DFT results

| formula | space group | case | functional | Mn²⁺ emission energy (r2SCAN+U) [eV] |
|---|---|---|---|---|
| As<sub>2</sub>O<sub>6</sub>Sr | P-31m, trigonal | ion: Mn2+, site: Sr | r2SCAN+U, scaled to measurement | 2.56 |